{"formula": "orthorhombic NiAl2O4 (nickel aluminate)", "sg": "Fddd", "case": "neutral missing aluminum atom, 28 atoms per supercell", "xc": "GGA-PBEsol", "mean outward shift of the defect site's first shell of neighbours [Å]": 0.184, "largest shift of a host atom [Å]": 0.234}
{"formula": "IrPtSi2", "sg": "P21/m", "case": "neutral Pt-on-Ir antisite, 32-atom cell", "xc": "GGA-PBEsol", "mean outward shift of the defect site's first shell of neighbours [Å]": 0.016, "largest shift of a host atom [Å]": 0.057}
{"formula": "monoclinic Ga5As4Sb", "sg": "Cm", "case": "neutral missing arsenic atom (site 2 of 4), 30 atoms per supercell", "xc": "r²SCAN", "mean outward shift of the defect site's first shell of neighbours [Å]": -0.218, "largest shift of a host atom [Å]": 0.666}
{"formula": "hexagonal LaPd2Ga3", "sg": "P6/mmm", "case": "neutral palladium antisite on the gallium site, 36 atoms per supercell", "xc": "GGA-PBEsol", "mean outward shift of the defect site's first shell of neighbours [Å]": 0.002, "largest shift of a host atom [Å]": 0.119}
{"formula": "trigonal Cd3Hg3Se5Te", "sg": "P3m1", "case": "neutral missing selenium atom (site 5 of 5), 36 atoms per supercell", "xc": "GGA-PBEsol", "mean outward shift of the defect site's first shell of neighbours [Å]": -0.042, "largest shift of a host atom [Å]": 1.461}
{"formula": "8H-zinc sulfide", "case": "neutral missing zinc atom (site 2 of 4), 48 atoms per supercell", "xc": "r²SCAN", "mean outward shift of the defect site's first shell of neighbours [Å]": -0.048, "largest shift of a host atom [Å]": 0.090}
{"formula": "monoclinic Hf3Zr2C2N3", "sg": "Cm", "case": "neutral missing hafnium atom (site 3 of 3), 30 atoms per supercell", "xc": "GGA-PBE", "mean outward shift of the defect site's first shell of neighbours [Å]": 0.128, "largest shift of a host atom [Å]": 0.147}
{"formula": "orthorhombic BaZrTe6", "sg": "Amm2", "case": "neutral missing tellurium atom (site 1 of 6), 32 atoms per supercell", "xc": "PBE+D3(BJ)", "mean outward shift of the defect site's first shell of neighbours [Å]": -0.122, "largest shift of a host atom [Å]": 0.283}
{"formula": "HfFeGe", "sg": "P31m", "case": "neutral Ge vacancy (next to 3 Fe and 6 Hf), 27-atom cell", "xc": "GGA-PBEsol", "remark": "doubtful", "mean outward shift of the defect site's first shell of neighbours [Å]": -0.129, "largest shift of a host atom [Å]": 0.322}
{"formula": "trigonal Cd2HgS2Se", "sg": "P3m1", "case": "neutral mercury antisite on the cadmium site (next to 3 S and 1 Se), 24 atoms per supercell", "xc": "GGA-PBE", "mean outward shift of the defect site's first shell of neighbours [Å]": 0.030, "largest shift of a host atom [Å]": 0.046}
{"formula": "orthorhombic ScBiO2Te", "sg": "Fmm2", "case": "neutral missing scandium atom, (110) biaxial strain ε = -2% (indexed on the ordered crystal's axes), 25 atoms per cell", "xc": "GGA-PBEsol", "mean outward shift of the defect site's first shell of neighbours [Å]": 0.159, "largest shift of a host atom [Å]": 0.177}
{"formula": "trigonal Li2MnN2", "sg": "P-3m1", "case": "neutral missing nitrogen atom, 45 atoms per supercell", "xc": "r²SCAN", "mean outward shift of the defect site's first shell of neighbours [Å]": 0.046, "largest shift of a host atom [Å]": 0.062}